Calculated properties

- clean ($\bar{1}$11)-oriented monoclinic ZrO$_2$ surface, surface Zr atom (bonded to 6 O, and to C of the adsorbate; 1.1 Å below the adsorbate-free surface's top heavy atom) beside intact adsorbed CO, coverage 0.75 per nm²: r²SCAN ΔSCF on r²SCAN+rVV10 geometries (remark: its lab check passed, but had no case like this; its calibration, in a metal, may not carry over; less sure for a transition metal in a compound) core-level Zr 3d5/2 binding energy (from the vacuum level of the adsorbate-free surface, calibrated to one measured line) 186.92 eV